cubic Y2O3, (F_O–N_O) defect complex, charge +1, spin 1/2, about C1 symmetry, nucleus: O with 4 Y at 2.26 to 2.35 Å, 3.02 Å from the atom with the most spin; r2SCAN on HSE06 geometries (remark: in a test radical the isotropic part was over 25% off the all-electron value); ¹⁷O hyperfine coupling (A_xx + A_yy + A_zz)/3 -12.3 MHz; ¹⁷O dipolar hyperfine coupling T (A∥ = a_iso + 2T) -6.48 MHz
HfO2 (Pca21), Ti on Hf's site, charge +1, spin 1/2, about C1 symmetry, nucleus: O with 2 Hf at 2.13 to 2.26 Å, 1 Ti at 2.14 Å and 1 O at 2.29 Å, with the most spin; DD-PBE0 on HSE06 geometries (remark: a lower, rearranged state exists; the electron may be partly the host's own); ¹⁷O hyperfine coupling (A_xx + A_yy + A_zz)/3 -54.2 MHz; ¹⁷O dipolar hyperfine coupling T (A∥ = a_iso + 2T) -90.9 MHz; ¹⁷O C_Q -8.85 MHz; site spin magnetisation (Voronoi-cell integration) 0.580 electrons
α-quartz SiO2, (As_Si–S_O) defect complex, charge 0, spin 1/2, about C1 symmetry, nucleus: O with 1 Si at 1.63 Å and 1 As at 1.75 Å, 3.2 Å from the atom with the most spin; HSE06; ¹⁷O hyperfine coupling (A_xx + A_yy + A_zz)/3 -24.6 MHz; ¹⁷O dipolar hyperfine coupling T (A∥ = a_iso + 2T) -5.05 MHz; ¹⁷O C_Q -7.53 MHz; EFG asymmetry parameter η 0.28; site spin magnetisation (Voronoi-cell integration) 0.025 electrons; spin-up minus spin-down s occupation in the atom's PAW sphere 0.003 electrons
MgO, (Sc_Mg–v_Mg) defect complex, charge +2, spin 3/2, about C2v symmetry, nucleus: O with 5 Mg at 2.09 to 2.20 Å, 2.97 Å from the atom with the most spin, mean of 2 alike; DD-PBE0 on HSE06 geometries; ¹⁷O hyperfine coupling (A_xx + A_yy + A_zz)/3 -16.9 MHz; ¹⁷O dipolar hyperfine coupling T (A∥ = a_iso + 2T) -27.4 MHz; ¹⁷O C_Q -10.1 MHz; site spin magnetisation (Voronoi-cell integration) 0.552 electrons